tetragonal Y-Hf-Ru compound YHf4Ru5 (110) in P4/mmm, 9.1 Å slab by HSE06 -> work function 4.19 eV
Sc3NiGa3Ge2 in P-62m, (10-10) surface, 22.9 Å film by HSE06 -> work function 3.52 eV
CaY3 in P63/mmc, (0001) surface, 11.4 Å film by r2SCAN -> work function 3.14 eV
Co2Si3 in P-3m1, (0001) surface, 18.5 Å film by HLE17 -> work function 5.81 eV